DFT results

Calculations on a two-dimensional (2D) nanosheet of MnPSe$_3$ (No. 12) (layer count 1) with PET-OMat-S (machine-learned potential) (remark: doubtful: it includes the strain energy of another functional's geometry) yield a formation energy of -0.3 eV/atom. Calculations on ScNbC2 (R-3m) with PBE yield a formation energy of -0.7 eV/atom. Calculations on LiY3S3Te2 (P-62m) with SCAN yield a formation energy of -1.5 eV/atom. Calculations on GaAl$_2$N$_3$ (No. 8) with MACE-MPA-0 (machine-learned potential) yield a formation energy of -1.2 eV/atom.